Calculations on an O atom (neighbours Zn at 2.04 Å (which has 4 O), In at 2.07 Å (4 O), In at 2.19 Å (5 O); 2.4 Å from the defect) at an O vacancy holding one H (charge 0; as H on metal; the missing O was bonded to 3 In; nearest metals In at 2.0 Å, In at 2.3 Å, Zn at 2.8 Å, In at 2.8 Å and Zn at 3.2 Å) in a-InZnO (In:Zn = 1:1) with r²SCAN (remark: not checked against measurements; a learned potential made the glass; it may ionize in a larger cell; this form is never the stable one in HSE06) yield a ¹⁷O isotropic hyperfine coupling constant of -69.0 MHz, a smallest-magnitude principal component of the oxygen-17 hyperfine interaction of -49.0 MHz, an oxygen-17 principal hyperfine parameter A of intermediate magnitude of -50.0 MHz and a principal ¹⁷O hyperfine coupling constant of largest magnitude of -108 MHz.
Calculations on an N atom (in C8H19N2OW; bonded to C and W) of the adsorbed product of the step O-W(NtBu)2(NMe2)* + H2O → O-W(NtBu)2(OH)* + HNMe2 (earlier: W(NtBu)2(NMe2)2 binds at O-H and loses NMe2 as HNMe2) on hydroxylated m-HfO2(-111) with terminal and bridging OH coverages of 2.3 and 2.3 nm⁻² (surface concentration Γ = 0.76 nm⁻²) with r2SCAN on r2SCAN+rVV10 geometries (remark: the product may have lower forms) yield a ground-state Bader charge of N of -1.19 e, a Bader charge on core-ionised N, counting the hole's positive charge of -1.09 e and a Bader electron gain ΔN of the adsorbate in response to core ionization (overestimates the transferred charge) of 0.31.